Computed values

| formula | case | method | remark | ¹³⁹La isotropic hyperfine coupling constant [MHz] | ¹³⁹La dipolar hyperfine term A_dip (A∥ = A_iso + 2A_dip) [MHz] |
|---|---|---|---|---|---|
| hexagonal lanthanum(III) oxide | oxygen–zirconium complex (O_i–Zr_La), charge 0, spin 1/2, about Cs symmetry, nucleus: La with 7 O at 2.33 to 2.91 Å, 5.29 Å from the atom with the most spin | DD-PBE0 on HSE06 geometries | this charge is never the stable one; the isotropic part lacks core polarization | -5.71 | 0.42 |